With r²SCAN, we obtain for Tb2O(SeO3)2 [P42/ncm] an enthalpy of formation of -2.4 eV atom⁻¹.

With HSE06 with independent particles, at long wavelengths, we obtain for AgCu$_2$TaSe$_4$ [P-42m, No. 111] (wavelength: 193) an independent-particle refractive index n(λ → ∞) from the HSE06 band structure of 2.52 and a HSE06 independent-particle birefringence in the long-wavelength limit of 0.073.

Calculations on GdLuO3 [Pba2] with HSE06 yield a calculated E$_g$ of 5.3 eV.

With r²SCAN, we obtain for Lu$_2$Cu$_4$O$_5$ [P2$_1$/m, No. 11] a modulus of rigidity of 32 GPa and a tensile modulus of 89 GPa.

With r²SCAN, we obtain for NaPtRhO$_4$ [Pmmn, No. 59] a calculated E$_g$ of 1.6 eV.

Calculations on Si15As11 [P2/m] with r²SCAN yield an atomic volume of 25 Å³ per atom.

Calculations on CuB₃SeS₃ [C2/m, No. 12] with r²SCAN yield an atomic volume of 15 Å³ per atom.

With r²SCAN, we obtain for the (112) facet of TaNiPt$_2$ [I4/mmm, No. 139] (non-spin-polarized) a work function Φ of 5.1 eV.